α-cristobalite SiO2(101) at a hydroxyl coverage of 4.9 nm⁻² (one OH per silanol Si), reaction O-H* + Si(OEt)4 + H2O → O-Si(OEt)3* + EtOH + H2O (first ligand exchange), 1.63 nm² surface cell by transition-state theory on rev-vdW-DF2//r2SCAN+rVV10 (remark: r2SCAN+rVV10 missed its lab check on barriers; a higher saddle may lie on the way) → log10 surface reaction rate constant (s⁻¹, from the adsorbed state, 100 °C) -3.1, log10 surface reaction rate constant (s⁻¹, from the adsorbed state, 200 °C) 0.0, log10 surface reaction rate constant (s⁻¹, from the adsorbed state, 300 °C) 2.0, log10 surface reaction rate constant (s⁻¹, from the adsorbed state, 400 °C) 3.4